How well do first-principles methods describe NdBN2 (R-3c)?

### Density
| source | value | notes |
|---|---|---|
| r2SCAN | 6.18 g/cm³ | calculated |
| measured | 6.24 g/cm³ | rhombohedral, calculated from X-ray cell |